PET-MAD-S 1.6 (machine-learned potential) run on SrNiSO2 (No. 63) (remark: doubtful: the cell and its end members may not have kept one structure) finished: excess enthalpy over a mechanical mixture of P63/mmc SrNiO3 and P63/mmc SrNiS3 = 117.2 meV per atom